{"compound": "Sn(tBu)(NMe2)3 adsorbed on hydroxylated α-Al2O3(0001), with 15.3 bridging OH per nm²", "system": "coverage 0.73 × 10¹⁴ cm⁻², molecular state", "method": "r²SCAN+rVV10", "net Bader charge of the adsorbate [e]": 0.05, "adsorption-induced vacuum level shift [eV]": -0.27}
{"compound": "CH₄ adsorbed on the clean NiAl(110) surface", "system": "coverage 1.08 × 10¹⁴ cm⁻², molecular state", "method": "r²SCAN+rVV10", "net Bader charge of the adsorbate [e]": -0.02, "ΔΦ [eV]": -0.08}
{"compound": "CH₃CH₂C on the (101̄5) surface of ruthenium", "method": "rev-vdW-DF2", "net Bader charge of the adsorbate [e]": -0.54, "Δφ on adsorption at 1.35 nm² per adsorbate [eV]": -0.22, "highest-frequency harmonic mode of the adsorbate [cm^-1]": 3002}
{"compound": "CH₃CH₂CH₂C on the (110) surface of molybdenum", "method": "rev-vdW-DF2", "net Bader charge of the adsorbate [e]": -0.90, "Δφ on adsorption at 1.12 nm² per adsorbate [eV]": -0.48, "highest-frequency harmonic mode of the adsorbate [cm^-1]": 3012}
{"compound": "SiBrI on the Si-terminated (110) surface of Mo₃Si", "method": "rev-vdW-DF2", "remark": "some starts fell apart, so it may be short-lived", "net Bader charge of the adsorbate [e]": -0.24, "Δφ on adsorption at 1.35 nm² per adsorbate [eV]": 0.15, "highest-frequency harmonic mode of the adsorbate [cm^-1]": 439}
{"compound": "cyclic surface species [CH₂CH₂CHCHCH] on the Al termination of RuAl(100)", "method": "rev-vdW-DF2", "net Bader charge of the adsorbate [e]": -0.93, "Δφ on adsorption at 1.07 nm² per adsorbate [eV]": -0.18, "highest-frequency harmonic mode of the adsorbate [cm^-1]": 3081}
{"compound": "AlMe2Cl adsorbed on α-quartz SiO2(0001) with 9.7 geminal silanols per nm²", "system": "coverage 0.70 × 10¹⁴ cm⁻², molecular state", "method": "r²SCAN+rVV10", "net Bader charge of the adsorbate [e]": 0.06, "adsorption-induced vacuum level shift [eV]": 0.38}
{"compound": "SiF₂CH₃ on δ-Ni₂Si(100), Ni-terminated, in the b < a < c axis setting", "method": "rev-vdW-DF2", "net Bader charge of the adsorbate [e]": 0.05, "Δφ on adsorption at 1.05 nm² per adsorbate [eV]": 0.09, "highest-frequency harmonic mode of the adsorbate [cm^-1]": 3042}
{"compound": "BCl₃ on an otherwise clean Cu(111) surface", "system": "coverage 1.14 × 10¹⁴ cm⁻², molecular state", "method": "r²SCAN+rVV10", "net Bader charge of the adsorbate [e]": -0.60, "ΔΦ [eV]": -0.03}
{"compound": "CH3C(CH)NCCHN adsorbed on Co/Si-terminated CoSi(100)", "method": "rev-vdW-DF2", "net Bader charge of the adsorbate [e]": -2.09, "Δφ on adsorption at 1.17 nm² per adsorbate [eV]": -0.32, "highest-frequency harmonic mode of the adsorbate [cm^-1]": 3050}
{"compound": "CHNH₂ on the Si-terminated (101̄2) surface of NbSi₂", "method": "rev-vdW-DF2", "remark": "the surface itself rearranges", "net Bader charge of the adsorbate [e]": -0.97, "Δφ on adsorption at 1.53 nm² per adsorbate [eV]": -0.41, "highest-frequency harmonic mode of the adsorbate [cm^-1]": 3423}
{"compound": "CH₃CCHC(CH₂)O adsorbate on the Al/Co-terminated CoAl(110) facet", "method": "rev-vdW-DF2", "net Bader charge of the adsorbate [e]": -1.68, "Δφ on adsorption at 0.91 nm² per adsorbate [eV]": -0.59, "highest-frequency harmonic mode of the adsorbate [cm^-1]": 3043}